* GaIn3P4 [P-43m]: DD-r2SCANH with spin-orbit coupling bandgap difference (lowest direct − fundamental, DD-r2SCANH) 0.00 eV